DFT results

| Formula | System | Functional | Ionisation energy [eV] |
|---|---|---|---|
| HfW2S3Se3 | sheet, +0.5% biaxial strain in its plane | HSE06@PBE | 5.9 |